amorphous HfO2 with 6.7 OH per nm², reaction O-[C3H9Si]* + ZrCp(NMe2)3 → O-Zr(C5H5)(NMe2)2* + [C3H9Si]NMe2 (ZrCp(NMe2)3 = (cyclopentadienyl)tris(dimethylamido)zirconium) at a full inhibitor layer of (dimethylamino)trimethylsilane (bound by SiMe3(NMe2) + H* → SiC3H9* + C2H7N; 2.5 per nm²), 1.19 nm² cell by rev-vdW-DF2//r2SCAN+rVV10 (remark: not checked against measurements; a higher saddle may lie on the way; from a constrained structure, not a true saddle; one patch of a glass that a learned potential made) -> ΔETS (vs. separated reactants) 2.17 eV, activation barrier from the adsorbed state 2.85 eV
OH-terminated amorphous SiO2 (4.1 OH nm⁻²), reaction [C7H5O2]* + MoO2Cl2 → Cl* + [C7H5O2]MoO2Cl at a full inhibitor layer of benzoic acid (bound by PhCOOH + OH* → C7H5O2* + H2O; 3.4 per nm²), less one molecule per cell,, 1.45 nm² of surface per supercell by ωB97M-V//r2SCAN+rVV10 (remark: not checked against measurements; a higher saddle may lie on the way; from a constrained structure, not a true saddle; one patch of a glass that a learned potential made; the slab has a lower form) -> ΔETS (vs. separated reactants) 0.32 eV, activation barrier from the adsorbed state 1.28 eV
clean W(110), reaction W(CO)6 → W(CO)5* + CO* at a full inhibitor layer of butanethiol (bound by BuSH → C4H9S* + ½ H2; 6.1 per nm²), less one molecule per cell,, 1.48 nm² of surface per supercell by rev-vdW-DF2//r2SCAN+rVV10 (remark: not checked against measurements; a structure isn't fully relaxed; the reference layer relaxed to a lower form; the top may be a constrained point on the way into the layer; the true top may be higher) -> ΔETS (vs. separated reactants) 2.35 eV, ETS(inhibited) − ETS(uninhibited), each at its best site 6.97 eV
pristine (100) surface of TiN, reaction GaMe3 → C3H8Ga* + H* (by C-H scission, on the surface's metal atoms; GaMe3 = trimethylgallium) at a full inhibitor layer of aniline (bound by aniline → C6H6N* + ½ H2; 4.5 per nm²), 1.78 nm² of surface per supercell by optB88-vdW//r2SCAN+rVV10 (remark: not checked against measurements; from a constrained structure, not a true saddle) -> ΔETS (vs. separated reactants) 1.56 eV, activation barrier from the adsorbed state 2.11 eV, ETS(inhibited) − ETS(uninhibited), each at its best site 1.06 eV